Computed values

1. rhombohedral FeRuIn2O6 (space group R3), on the lattice of Bi2RuFeO6: WC (remark: doubtful: the average over energy may be far from the value at the Fermi level itself, and can even change the other way) density of states within about 0.2 eV of the Fermi energy 0.634 states/eV per atom, spin polarization around the Fermi energy 16.11 %
2. orthorhombic NiCo2RuSi8 (space group Pmmm): DFT-PBEsol formation energy from the elements -0.50 eV/atom
3. Ba2BiTaO6 (space group I4/m), +1.2% uniaxial strain along [001]: DFT-r2SCAN lowest zone-center optical phonon frequency (negative if imaginary) 35.86 cm-1
4. hexagonal Co6WTa (space group P-6m2), +1.5% biaxial strain in the (11-20) plane: PET-OMat-S (machine-learned potential) energy difference ΔE with respect to the unstrained lattice 7.219 meV per atom, ⟨σ_∥⟩ (tension positive) 6.409 GPa
5. LuSbO4 (space group P21212): DFT-PBE polycrystalline transverse sound velocity 2.803 km s⁻¹, Debye characteristic temperature from elastic data 398.5 K
6. tetragonal ordered Nb0.5Ta0.5B (space group P4/mmm), on the lattice of NbTaC2: DFT-PBE c13 123.8 GPa, c33 785.0 GPa, c44 144.5 GPa, Poisson's ratio (Voigt–Reuss–Hill average) 0.253, longitudinal acoustic velocity (polycrystalline average) 7.437 km s⁻¹, polycrystalline transverse sound velocity 4.275 km s⁻¹
7. Mn2Co3Ni3 (space group P-4m2): RPBE density of states within about 0.2 eV of the Fermi energy 1.370 states/eV per atom, spin polarization around the Fermi energy -0.42 %, largest atomic spin magnetic moment 2.904 Bohr magnetons
8. AlB2Sb3 (space group P-6m2): PBE+D3(BJ) atomic volume 21.8 A^3/atom
9. InZr2C MAX phase (space group P63/mmc), +1.5% biaxial strain in the (0001) plane: vdW-DF-cx density of states within about 0.2 eV of the Fermi energy 0.297 states/eV per atom
10. Sc2Se2Te, two-dimensional crystal: revPBE (remark: doubtful) VBM depth below vacuum 5.27 eV
11. orthorhombic ReWS2Te2 (space group Pmn21): rev-vdW-DF2 formation energy from the elements -0.32 eV/atom
12. trigonal SnWS4 (space group P-3m1): DFT (LDA) (remark: doubtful: it includes the strain energy of another functional's geometry) formation energy from the elements -0.52 eV/atom
13. Al, at 9 GPa: DFT-r2SCAN density of states within about 0.2 eV of the Fermi energy 0.322 states/eV per atom, average Fermi velocity 15.56 10⁵ m/s, melting temperature 1639 K [experiment: Al (fcc, Fm-3m) at ambient pressure: melting point = 932 K]
14. AuCs (space group Pm-3m): PET-OMAD-S (machine-learned potential) compression modulus 15 GPa
15. tetragonal ZrPbO3 (space group I4/m): HSE06@PBE theoretical bandgap energy 3.52 eV
16. cubic Co5C8 (space group F-43m): DFT (LDA) (remark: doubtful: it includes the strain energy of another functional's geometry) formation energy from the elements 1.21 eV/atom